Calculated properties

Task: estimate the r²SCAN+rVV10 result for GaP(110) [F-43m] on Y6WO12(10-11) [R-3], lattice match 2.
Answer: interfacial work of separation 1.03 J m⁻², shortest interatomic distance across the interface 1.85 Å and interfacial dipole energy 1.15 eV

Q: What does r²SCAN+rVV10 give for Ir(100) [Fm-3m] on ThP(100) [Fm-3m]?
A: The interfacial work of separation is 3.90 J m⁻², the shortest interatomic distance across the interface is 2.52 Å and the interfacial contact potential is 2.94 eV.

Task: estimate the r²SCAN+rVV10 result for TiTe2(0001) [P-3m1] on NaBiO3(0001) [R-3] (remark: this method failed a lab check: work of separation).
Answer: interfacial work of separation 0.263 J m⁻²

Task: estimate the r²SCAN+rVV10 result for Cu(111) [Fm-3m] on ScAlCO(10-11) [R-3m] (remark: this method failed a lab check: work of separation).
Answer: interfacial work of separation 2.24 J m⁻²

Task: estimate the r²SCAN+rVV10 result for Al(110) [Fm-3m] on GeO2(110) [P42/mnm], lattice match 3 (remark: this method failed a lab check: work of separation).
Answer: interfacial work of separation 1.85 J m⁻²

Task: estimate the r²SCAN+rVV10 result for Bi2Al4O9(100) [Pbam] on Si(100) [Fd-3m], lattice match 4.
Answer: interfacial work of separation 0.826 J m⁻², shortest interatomic distance across the interface 1.67 Å and interfacial dipole energy -1.15 eV

Q: What does r²SCAN+rVV10 give for MgCl2(0001) [P-3m1] on ZnS(110) [F-43m]?
A: The interfacial work of separation is 0.162 J m⁻², the shortest interatomic distance across the interface is 3.37 Å and the interfacial dipole energy is -0.0624 eV.

Task: estimate the r²SCAN+rVV10 result for Cu(111) [Fm-3m] on Ru7B3(0001) [P63mc].
Answer: interfacial work of separation 3.86 J m⁻², shortest interatomic distance across the interface 2.46 Å and interfacial contact potential 0.297 eV

Task: estimate the r²SCAN+rVV10 result for GeO2(100) [P42/mnm] on Al2O3(100) [C2/m].
Answer: interfacial work of separation 0.626 J m⁻², shortest interatomic distance across the interface 1.89 Å and interfacial dipole energy 0.827 eV

Q: What does r²SCAN+rVV10 give for Pt(100) [Fm-3m] on AlInAs2(001) [P-4m2] [zincblende (100)] (remark: this method failed a lab check: work of separation)?
A: The interfacial work of separation is 2.42 J m⁻².

Task: estimate the r²SCAN+rVV10 result for P21/c TaON(100) on Pcca BiGaO3(001).
Answer: interfacial work of separation 1.80 J m⁻², shortest interatomic distance across the interface 1.94 Å and interfacial dipole energy 0.215 eV

Q: What does r²SCAN+rVV10 give for Fm-3m LiCl(100) on Ia-3 Y2O3(110)?
A: The interfacial work of separation is 0.738 J m⁻², the shortest interatomic distance across the interface is 1.82 Å and the interfacial dipole energy is 0.785 eV.

Q: What does r²SCAN+rVV10 give for MgBr2(0001) [P-3m1] on GaSe(0001) [P63/mmc]?
A: The interfacial work of separation is 0.224 J m⁻², the shortest interatomic distance across the interface is 3.94 Å and the interfacial dipole energy is -0.0748 eV.

Task: estimate the r²SCAN+rVV10 result for PrOI(001) [P4/nmm] on SrTiO3(100) [Pm-3m].
Answer: interfacial work of separation 0.395 J m⁻², shortest interatomic distance across the interface 3.18 Å and interfacial dipole energy -0.818 eV

Q: What does r²SCAN+rVV10 give for Ti5Te4(110) [I4/m] on MoO3(100) [Pnma] (remark: this method failed a lab check: work of separation)?
A: The interfacial work of separation is 1.00 J m⁻².

Task: estimate the r²SCAN+rVV10 result for SnO2(101) [P42/mnm] on Mg2PN3(100) [Cmc21].
Answer: interfacial work of separation 2.40 J m⁻², shortest interatomic distance across the interface 1.90 Å and interfacial dipole energy 3.21 eV

Q: What does r²SCAN+rVV10 give for bilayer LiClO2?
A: The work of adhesion is 0.286 J m⁻², the interlayer shear force constant per unit area is 31.4 GPa/nm and the vertical separation Δz from the lower layer's top atom to the upper layer's bottom atom is 1.29 Å.

Task: estimate the r²SCAN+rVV10 result for RbErO2(0001) [R-3m] on CaMg2N2(0001) [P-3m1].
Answer: interfacial work of separation 0.163 J m⁻², shortest interatomic distance across the interface 3.97 Å and interfacial dipole energy -0.478 eV

Task: estimate the r²SCAN+rVV10 result for the interface between Ir(001) and YVO4(100) (zircon structure) (remark: this method failed a lab check: a work of adhesion's change between two substrates).
Answer: interfacial work of separation 1.12 J m⁻², interfacial work of adhesion (bounded above by 2γ of the metal) 1.12 J m⁻² and contact angle 133 deg

Q: What does r²SCAN+rVV10 give for Mg(0001) [P63/mmc] on Dy(0001) [P63/mmc]?
A: The interfacial work of separation is 1.86 J m⁻², the shortest interatomic distance across the interface is 3.17 Å and the interfacial contact potential is 0.531 eV.

Task: estimate the r²SCAN+rVV10 result for Ir(110) [Fm-3m] on Hf5Al3N(10-10) [P63/mcm], lattice match 3.
Answer: interfacial work of separation 5.61 J m⁻², shortest interatomic distance across the interface 2.48 Å and interfacial contact potential 0.190 eV

Q: What does r²SCAN+rVV10 give for Fm-3m Pt(111) on Fm-3m ZrN(100)?
A: The interfacial work of separation is 3.85 J m⁻², the shortest interatomic distance across the interface is 2.68 Å and the interfacial contact potential is 3.57 eV.

Q: What does r²SCAN+rVV10 give for CrB(010) [Cmcm] on V2B3(010) [Cmcm]?
A: The interfacial work of separation is 7.70 J m⁻², the shortest interatomic distance across the interface is 2.26 Å and the interfacial contact potential is -0.0690 eV.

Task: estimate the r²SCAN+rVV10 result for Fm-3m Pt(111) on I4/mcm Ta2Ni(211), fit 4.
Answer: interfacial work of separation 6.61 J m⁻², shortest interatomic distance across the interface 2.46 Å and interfacial contact potential 1.50 eV

Task: estimate the r²SCAN+rVV10 result for Al(111) [Fm-3m] on Nb3Te(110) [Pm-3n], lattice match 2.
Answer: interfacial work of separation 4.43 J m⁻², shortest interatomic distance across the interface 2.65 Å and interfacial contact potential 0.540 eV

Q: What does r²SCAN+rVV10 give for LiCl(100) [Fm-3m] on LiZnN(110) [F-43m]?
A: The interfacial work of separation is 0.484 J m⁻², the shortest interatomic distance across the interface is 1.96 Å and the interfacial dipole energy is 0.286 eV.

Q: What does r²SCAN+rVV10 give for SrO(100) [Fm-3m] on HfO2(001) [P42/nmc], lattice match 2?
A: The interfacial work of separation is 0.906 J m⁻², the shortest interatomic distance across the interface is 1.97 Å and the interfacial dipole energy is -1.82 eV.

Task: estimate the r²SCAN+rVV10 result for KLaS2(10-14) [R-3m] on TiO2(100) [P42/mnm].
Answer: interfacial work of separation 0.712 J m⁻², shortest interatomic distance across the interface 2.34 Å and interfacial dipole energy -1.34 eV

Q: What does r²SCAN+rVV10 give for SiO2(101) [P41212] on LaBO3(100) [Pnma], lattice match 2?
A: The interfacial work of separation is 2.71 J m⁻², the shortest interatomic distance across the interface is 1.63 Å and the interfacial dipole energy is 2.88 eV.

Q: What does r²SCAN+rVV10 give for Pt(100) [Fm-3m] on La2O3(0001) [P-3m1], lattice match 2 (remark: this method failed a lab check: work of separation)?
A: The interfacial work of separation is 1.59 J m⁻².

Q: What does r²SCAN+rVV10 give for Fm-3m NaBr(100) on P-3m1 Ba5Nb4O15(0001)?
A: The interfacial work of separation is 0.433 J m⁻², the shortest interatomic distance across the interface is 2.21 Å and the interfacial dipole energy is 1.33 eV.

Q: What does r²SCAN+rVV10 give for HfO2(001) [Pbca] on LaBO3(101) [Pnma]?
A: The interfacial work of separation is 1.41 J m⁻², the shortest interatomic distance across the interface is 2.07 Å and the interfacial dipole energy is 2.11 eV.